{"formula": "BaWO₄ (101) (scheelite type) covered by Ir (111)", "xc": "r²SCAN+rVV10 with HSE06 band edges", "n-type Schottky barrier [eV]": 3.20}
{"formula": "R-3m Ti5Al2C3(0001) on Cc Cu2GeSe3(010)", "xc": "r²SCAN+rVV10 with HSE06 band edges", "remark": "this method failed a lab check: a barrier's change between two metals on one substrate", "n-type Schottky barrier [eV]": -0.19, "p-type Schottky barrier [eV]": 0.68}
{"formula": "TiAlN₂ (001) [rock salt (100)]/hexagonal Si₃N₄ (101̄0) interface", "xc": "r²SCAN+rVV10 with HSE06 band edges", "remark": "this method failed a lab check: a barrier's change between two metals on one substrate", "n-type Schottky barrier [eV]": 2.17, "p-type Schottky barrier [eV]": 3.62}
{"formula": "Mo in place of Ni at the interface of NiSi0.5Ge0.5(10-1) on Si0.5Ge0.5(111)", "case": "1.88×10¹⁴ per cm²", "xc": "r2SCAN", "remark": "an idealized interface; this method failed its lab check", "electron SBH [eV]": 0.52, "Schottky barrier height for holes [eV]": 0.08}
{"formula": "ErAs on 3C-SiC(001)", "xc": "r²SCAN with HSE06 band edges", "remark": "this method failed its lab check; 4f levels left out", "n-type Schottky barrier [eV]": 0.61, "p-type Schottky barrier [eV]": 1.61}
{"formula": "TaNi₂Ga/GaAs (110)", "xc": "r²SCAN with HSE06 band edges", "remark": "this method failed its lab check", "n-type Schottky barrier [eV]": 0.53, "p-type Schottky barrier [eV]": 0.69}
{"formula": "Bi₂Ir₂O₇ (111)/RbSmO₂ (0001) interface", "xc": "r²SCAN+rVV10 with HSE06 band edges", "remark": "this method failed a lab check: a barrier's change between two metals on one substrate; 4f levels left out", "n-type Schottky barrier [eV]": 4.20, "p-type Schottky barrier [eV]": 0.68}
{"formula": "ScNiGa₂/BAs (001)", "xc": "r²SCAN with HSE06 band edges", "remark": "this method failed its lab check", "n-type Schottky barrier [eV]": 1.01, "p-type Schottky barrier [eV]": 0.75}
{"formula": "LaIr₂/SiGe (110)", "xc": "r²SCAN with HSE06 band edges", "remark": "this method failed its lab check", "n-type Schottky barrier [eV]": 0.88, "p-type Schottky barrier [eV]": 0.16}
{"formula": "Ta(110) on SrO(001) (rock salt structure)", "xc": "r²SCAN+rVV10 with HSE06 band edges", "n-type Schottky barrier [eV]": 0.66}
{"formula": "amorphous Y0.6Hf0.4O1.7 on Ge", "xc": "r²SCAN with hybrid band edges", "remark": "a learned potential made the glass; this method failed its lab check", "conduction-edge offset (Y₀.₆Hf₀.₄O₁.₇ relative to Ge) [eV]": 2.687, "valence-edge offset (hole barrier) [eV]": 2.691}
{"formula": "HfZn₂/6H-SiC (0001̄)", "xc": "r²SCAN with HSE06 band edges", "remark": "this method failed its lab check", "n-type Schottky barrier [eV]": 0.31, "p-type Schottky barrier [eV]": 2.60}
{"formula": "CaMg2 on CdS(0001)", "xc": "r²SCAN with HSE06 band edges", "remark": "this method failed its lab check", "n-type Schottky barrier [eV]": -0.76, "p-type Schottky barrier [eV]": 2.93}
{"formula": "BeCu/α-Ga₂O₃ (0001)", "xc": "r²SCAN with HSE06 band edges", "remark": "this method failed its lab check", "n-type Schottky barrier [eV]": -0.08, "p-type Schottky barrier [eV]": 4.71}
{"formula": "TaAs₂ (101̄)/Lu₂SiO₅ (201̄) interface", "xc": "r²SCAN+rVV10 with HSE06 band edges", "remark": "this method failed a lab check: a barrier's change between two metals on one substrate", "n-type Schottky barrier [eV]": 3.49, "p-type Schottky barrier [eV]": 3.02}
{"formula": "NbIr₃ (110)/CuScO₂ (112̄0) interface", "xc": "r²SCAN+rVV10 with HSE06 band edges", "remark": "this method failed a lab check: a barrier's change between two metals on one substrate", "n-type Schottky barrier [eV]": 1.75, "p-type Schottky barrier [eV]": 1.91}